Simulation summary

formula	symmetry	functional	remark	total (electronic + ionic) dielectric constant
orthorhombic Al4P2AsSb	Pmm2	DFT-PBEsol	doubtful	11.8